At the r²SCAN+rVV10//rev-vdW-DF2 level, CHCHCCHCCHCH* dissociating to CHCHCCHC* + C2H2* on Al/Cu-terminated η2 CuAl(001) in the b < c < a axis convention (remark: not checked against measurements) shows a reaction energy (each species adsorbed separately) of 1.12 eV. At the HSE06 on r²SCAN geometries level, Ia-3 In2O3 with 9.5×10²⁰ Re atoms/cm³ occupying 3.12% of the In positions (periodic array of neutral dopants, site beside 6 O, at the undoped r2SCAN lattice, site symmetry -3, no spin-orbit coupling) (remark: not checked against measurements) shows a Fermi level above the conduction band edge (undoped host with as many electrons in rigid bands) of 1.201 eV and a density of states at the Fermi level (undoped host with as many electrons in rigid bands) of 1.5e+21 per eV per cm³. At the TASK on r²SCAN geometries level, AlAs (space group F-43m) doped with O to 1.4×10²¹ cm⁻³ (6.25% substitution of As) (periodic array of neutral dopants, at the undoped r2SCAN lattice, site symmetry 3m, no spin-orbit coupling) (remark: not checked against measurements) shows a calculated mean energy of the majority-spin impurity band in the gap (above the valence band edge) of 1.18 eV, a calculated bottom of the majority-spin impurity band in the gap (above the valence band edge) of 0.88 eV, a calculated top of the majority-spin impurity band in the gap (above the valence band edge) of 1.24 eV, a filling of the majority-spin impurity band in the gap of 100 %, a share on O of the majority-spin impurity band in the gap of 13 % and a share on O's neighbors of the majority-spin impurity band in the gap of 36 %. According to r2SCAN, TiSi2 [Cmcm, orthorhombic] (C49 structure, axes a < c < b, in shear on (010) along [001], other stresses relaxed) has a strain normal to the plane (at 18.5% shear strain) of 3.3 %, a strain normal to the plane (at 19.2% shear strain) of 3.6 %, a strain normal to the plane (at 20.1% shear strain) of 4.0 % and a strain normal to the plane (at 21% shear strain) of 4.5 %. According to r2SCAN, V_O near the interface of m-HfO2 (001) over amorphous SiO2 (0.8 Å into the monoclinic HfO2 from interface 2, total charge +2, reaction: H in the O vacancy + H on a nearby anion → the vacancy + H2) (remark: one path at one site in one model; only H's modes are counted; not checked against measurements) has a zero-point correction to the forward barrier (with hydrogen) of -0.103 eV, a zero-point correction to the forward barrier (with deuterium) of -0.073 eV, a zero-point correction to the reverse barrier (with hydrogen) of -0.029 eV, a zero-point correction to the reverse barrier (with deuterium) of -0.020 eV, a zero-point correction to the reaction energy (with hydrogen) of -0.074 eV and a zero-point correction to the reaction energy (with deuterium) of -0.053 eV. According to r²SCAN+rVV10 with HSE06 band edges, the Na_Al defect in Al2SbAs [P-4m2, tetragonal] (an ordered alloy, in the growth that favours it most, with chemical potentials relative to the elements of -0.88 eV for Na and -0.48 eV for Al) (remark: not checked against measurements) has a formation energy with Fermi level at valence band top (charge -2) of 3.83 eV. According to r2SCAN, interstitial Co in MgAl2O4 spinel [Fd-3m] (remark: a lower state may be missing) has a local moment on the Co atom (charge +4, in its PAW sphere) of 0.84 μB, a local moment on the Co atom (charge +2, in its PAW sphere) of 2.61 μB, a local moment on the Co atom (charge +1, in its PAW sphere) of 1.86 μB and a local moment on the Co atom (charge 0, in its PAW sphere) of 1.04 μB. At the PBEsol level, wurtzite AlN with Mg on 8.33% of the cation sites and Si on 8.33% of the cation sites ((0001) film at +1% biaxial strain, one quasi-random Al40Mg4Si4N48 cell, uniform polarization reversal through the layered hexagonal structure) (remark: the same calculation in r2SCAN+rVV10 missed its lab check; real films switch at far lower fields) shows an intrinsic coercive field from the path's steepest slope (forward) of 30.8 MV/cm and an intrinsic coercive field from the path's steepest slope (backward) of 31.0 MV/cm. According to HSE06, the Al_Zr–Y_Zr pair in monoclinic ZrO2 (charge -1, spin 1/2, about C1 symmetry, nucleus: O with 3 Zr at 2.11 to 2.17 Å and 1 O at 2.18 Å, 2.18 Å from the atom with the most spin) (remark: this charge is never the stable one) has a principal ¹⁷O hyperfine value (smallest in size) of -1.93 MHz, a principal ¹⁷O hyperfine value (middle in size) of -2.19 MHz, a principal ¹⁷O hyperfine value (largest in size) of -204 MHz and a core-polarization part of the isotropic ¹⁷O hyperfine coupling of 57.7 MHz. At the ωB97M-V/SMD//B3LYP-D4 with no outer waters level, [Ge(C2H2O3)(OH)4]²⁻(aq) (octahedral, singlet, ligand bound by 1 alcohol O and 1 carboxyl O; ligand, in any protonation state: glycolate) shows a Wiberg bond order from Ge to the ligand's alcohol O of 0.54, a Wiberg bond order from Ge to the ligand's carboxyl O of 0.36, a lowest Wiberg bond order from Ge to hydroxide of 0.56 and a highest Wiberg bond order from Ge to hydroxide of 0.59. According to RPBE on r²SCAN geometries, vacancy-assisted Rh migration in Al2Pt [Fm-3m, cubic] (on Al's site, paired with a vacancy of Al, rich limits set by the pure elements or spontaneous vacancies, ignoring other compounds) (remark: the same calculation in r2SCAN missed its lab check; diffusion in real samples may be far faster) has an activation energy of diffusion with equilibrium vacancies (Pt-rich) of 1.83 eV and an activation energy of diffusion with equilibrium vacancies (Al-rich) of 3.14 eV. According to BEEF-vdW on rev-vdW-DF2 geometries, an ordered monolayer of the phosphonic acid C6H6F9O3P (R-PO(OH)2 → RPO3H* + ½ H2, R = 1H,1H,2H,2H-perfluorohexyl) on clean Au(111) (remark: not checked against measurements; without the herringbone reconstruction; a small difference, which magnifies errors) has a reaction energy per added molecule (on going from 2.29 to 2.75 per nm², negative if favourable) of -0.5 eV and a reaction energy per added molecule (on going from 2.75 to 3.43 per nm², negative if favourable) of -0.4 eV. According to PW6B95-D3(BJ)//ωB97X-D3(BJ), the product complex of the gas-phase protolysis RuOF4 + (CH3)2NNH2 → RuO(CH3N(CH3)NH)F3 + HF (singlet) (remark: not checked against measurements) has an enthalpy at 298 K relative to the separated reactants of -149.8 kJ/mol. According to r²SCAN+rVV10, the band of the symmetric Si-O stretch of O bonded to two Si (mixed with the symmetric Si-O stretch of O bonded to C and Si; skeletal bend at Si bonded to four O; one mode per cell) at the reacting site after the step O-H* + Si(nPr)(OMe)3 → O-Si(OMe)3* + C3H8 on α-cristobalite SiO2(101) with 4.9 single silanols per nm² (1.6 nm² cell) (remark: the product may have lower forms) has a mean length of the stretching bonds of 1.612 Å, a Cartesian force constant between the bond's two atoms (along the bond) of 26.7 eV/Å² and a share of the named motion in the band of 33 %. According to a mean-field microkinetic model on r²SCAN+rVV10//rev-vdW-DF2 (worse than guessing on published processes), thermal ALD of MoSi2 films on a (10-11)-oriented, Si-terminated hexagonal MoSi2 substrate by successive exposures to Mo(PF3)6 and SiH2I2 (doses: 10 Pa for 2 s then 100 Pa for 10 s, with 5 s purges) (remark: this model missed its lab check; saturation is unsure, as dense layers rebuild the surface; no growth of MoSi2; that may be false, as this functional puts deposition too far uphill) has a net Mo growth per cycle (100 °C) of 0.00 atoms/nm², a net Si growth per cycle (100 °C) of 0.00 atoms/nm², a net Mo growth per cycle (200 °C) of 0.00 atoms/nm², a net Si growth per cycle (200 °C) of 0.00 atoms/nm², a net Mo growth per cycle (300 °C) of 0.00 atoms/nm² and a net Si growth per cycle (300 °C) of 0.00 atoms/nm². At the detailed balance with unit sticking on rev-vdW-DF2 level, SiHCl3 adsorbed on Rh(100) (remark: this method missed its lab check on binding energies; some starts fell apart, so it may be short-lived) shows a log10 of the desorption rate constant in s⁻¹ (200 °C) of 10.0, a log10 of the desorption rate constant in s⁻¹ (300 °C) of 10.9 and a log10 of the desorption rate constant in s⁻¹ (400 °C) of 11.6.